DFT results

With LAK ΔSCF on r2SCAN geometries, we obtain for amorphous 5:1:6 indium-gallium-zinc oxide (defect-free, quenched sample 7) (remark: such values missed their lab check; a learned potential made the glass) a shift of the mean ΔBE (O 1s − In 3d) from its value in crystalline In₂O₃ of -0.10 eV, a shift in the mean binding-energy separation (O 1s minus Ga 2p) with respect to crystalline β-Ga₂O₃ of -0.40 eV and a shift of the mean ΔBE (O 1s − Zn 2p) from its value in crystalline ZnO of -0.45 eV.